crystal, space group, method, remark, bulk modulus B [GPa]
Sn3Ge2CPb2, R3m, PET-MAD-S 1.6 (machine-learned potential), -, 44
MgVGe (magnesium vanadium germanide), P4/nmm, HSEsol, -, 104
GeHf3O8, P2/m, PET-OMAD-S (machine-learned potential), -, 216
GaHg2CuTeSe2S, P1, PBEsol, -, 58
Tl4NaBr3I2, C2/m, HSE06, -, 13
Sc-Zr-Rh compound ScZrRh2, Fm-3m, SevenNet-l3i5 (machine-learned potential), -, 155
MgTiAgIn, P4mm, PET-OMat-S (machine-learned potential), -, 71
Ga3AlMn4La2C2, I4mm, PBEsol, -, 145
Pb3MgSnS5 (lead magnesium tin sulfide), R3m, PET-OMat-S (machine-learned potential), -, 55
AgCuLiCsBr4, C2, PBE0, -, 8
Fe-Zn-Cd compound Fe9Zn2Cd, Cmmm, PBEsol, doubtful, 182
KNaTl2O2 (potassium sodium thallium oxide), Cm, MACE-MPA-0 (machine-learned potential), -, 22
Sr3ZnAl3Si2 (strontium zinc aluminum silicide), P-62m, PBEsol, -, 55
Sn2BO3Br, P321, PET-OMAD-S (machine-learned potential), -, 37
Mo-Ru-Ir-Al compound MoRu2IrAl2, I4mm, PET-OMAD-S (machine-learned potential), -, 242
SrFe2O6 (strontium iron oxide), P-31m, PBEsol, not the ground state, 114
Na3BiS4 (sodium bismuth sulfide), I-42m, PBEsol, -, 22
Sn2ZrSiO8, Cmm2, r2SCAN, -, 229
Ba2TiSnS6, Fm-3m, HSE06, -, 75
In3GaTe2S2, Cm, HSE06+D3(BJ), -, 29
V-W-Rh-Pt compound VWRhPt, Pmmm, HSEsol, -, 322
BaMg2Sb2 (barium magnesium antimonide), Fddd, PBEsol, -, 38
La-Au-Zn-Ga compound LaAuZnGa2, I-4m2, PBEsol, -, 94
Sc-Ag compound Sc2Ag3, I4/mmm, PBEsol, -, 98
NiCo2Si2 (nickel cobalt silicide), P3m1, PBEsol, -, 216
AgRhSe2, R3m, PET-MAD-S 1.6+D3(BJ) (machine-learned potential), -, 89
Cd4Se3O, Cm, MACE-MPA-0 (machine-learned potential), -, 47
KIrSe2 (potassium iridium selenide), R3m, PET-OMat-S (machine-learned potential), -, 54
Ga3B2P5, R3m, PET-OMat-S (machine-learned potential), -, 99
Sc4As3S, Cmmm, HSE06, -, 96
LaYAuPd, F-43m, PBEsol, -, 85
VReS3Se, P3m1, rVV10, -, 51